First-principles data

When CH2CHCCH* + O* -> CHCHCCH* + OH* on Ir (211) is calculated with r2SCAN+rVV10//rev-vdW-DF2 (remark: the same calculation in rev-vdW-DF2 missed its lab check), the Ea relative to separately adsorbed reactants is 1.71 eV.

We ran optB88-vdW//rev-vdW-DF2 on MoO2F2* + Si* -> MoO2F* + SiF* on Mo (110) (remark: the same calculation in rev-vdW-DF2 missed its lab check) and found that its Ea relative to separately adsorbed reactants is 0.44 eV.

We ran RPBE//rev-vdW-DF2 on CH3C(C)CHC(C)CH* + O* -> CH3C(C)CHC(C)C* + OH* on Ru (0001) and found that its Ea relative to separately adsorbed reactants is 1.76 eV.

When the reaction Al(CH3)3Cl* + Rh(CO)2* → Al(CH3)2Cl* + Rh(CH3)(CO)2* on Rh(111) is calculated with rev-vdW-DF2 (remark: this method missed its lab check; a pose with a barely broken bond is lower; the barrier may be too low, as DFT didn't follow the whole path; only an estimate, as no saddle converged), the Ea relative to separately adsorbed reactants is 0.19 eV.

We ran RPBE//rev-vdW-DF2 on the reaction Ti(N(CH3)2)2Cl* + Al(CH3)3Cl* → Ti(N(CH3)2)2(CH3)Cl* + Al(CH3)2Cl* on Al-terminated γ-TiAl(110) (remark: a lower minimum lies just before the saddle; only an estimate, as no saddle converged) and found that its Ea relative to separately adsorbed reactants is 1.90 eV.

When CH2CC* + O* -> CHCC* + OH* on W (110) is calculated with r2SCAN+rVV10//rev-vdW-DF2 (remark: the same calculation in rev-vdW-DF2 missed its lab check), the Ea relative to separately adsorbed reactants is 1.80 eV.